Formula; Case; Functional; Result
clean Si(001)-2×1; reaction SbH3(g) → SbH2* + H* (dissociative adsorption) at neighbouring atoms of two dimers in one row (bare Si and bare Si), 2.36 nm² cell; r2SCAN+rVV10; "ZPE contribution to the surface reaction barrier Ea, referenced to the adsorbed reactant -0.06 eV; zero-point vibrational energy (ZPVE) correction to the TS energy, relative to the separated reactants -0.02 eV; ZPE(adsorbed state before reaction) − ZPE(separated reactants) 0.03 eV"
α-cristobalite SiO2(101) with 4.9 Q3 silanols per nm²; "etch step (*NH)2(*O)SiF + CH3F(g) → (*NH)(*O)SiF2 + *NH(CH3) (CH3F breaking the Si-N back bond; NH in place of two of the site's O neighbours), cell area 1.63 nm²"; r2SCAN+rVV10; "zero-point energy contribution to the activation energy from the adsorbed state -0.03 eV; ZPE correction to ETS (referenced to separated reactants) 0.01 eV; ZPE correction to E_ads before reaction 0.04 eV; ZPE(product) − ZPE(separated reactants) 0.12 eV"